First-principles data

GeS32Sn15 [R-3m] by r2SCANh -> magnetic moment 0.00 μB/atom
scandium silicide Sc5Si4 [P4_12_12] by r2SCAN -> magnetic moment 0.00 μB/atom